crystal & case & method & remark & result \\
\hline
Si(100)-(2×1), with one F on each dimer atom & etch step (*Si)2(*SiF)CF → the surface without it + CF2(g) (CF2 leaving, with its neighbour's F; C in place of the reacting Si atom), 1.18 nm² cell & r²SCAN+rVV10 & for the first to leave a perfect terrace & zero-point correction to the reaction energy (to the separated products) -0.14 eV \\
bare amorphous InGaZnO$_{4}$ surface & etch step (*Cl)(*O)2ZnCl → the surface without it + ZnCl2(g) (ZnCl2 leaving; once the site has reacted with 2 HCl), periodic surface cell, 1.16 nm² in area & r²SCAN+rVV10 & one patch of a glass that a learned potential made; other bonds change too & ΔE$_{ZPE}$ for the reaction to the separated products 0.01 eV \\
Si$_{3}$N$_{4}$ (amorphous, surface F: 4.3 nm⁻², surface NH: 4.3 nm⁻²) & etch step (*N)SiF3 + COF2(g) → *N(COF) + SiF4(g) (COF2 breaking the last Si-N back bond; once the site has reacted with 2 HF), at the silicon atom originally bound to fluorine at 1.57, 1.58 and 1.58 Å and to nitrogen at 1.67 Å, with the 1.67 Å bond being cleaved, 1.16 nm² slab model & r²SCAN+rVV10 & its edge-sharing tetrahedra may be unusually reactive; one patch of a glass that a learned potential made; one site of one small amorphous model; the surface is metastable, as it has a lower form & zero-point correction ΔE$_{ZPE}$ to the energy of reaction from isolated reactants to isolated products 0.00 eV \\
Nb(110) with a terrace F density of 3.3 per nm² & etch step *NbOF + *F → NbOF2(g) (the Nb is an adatom, and takes F from the terrace), periodic surface cell, 1.23 nm² in area & r²SCAN+rVV10 & the open-shell product is less sure & ΔE$_{ZPE}$ for the reaction to the separated products -0.02 eV \\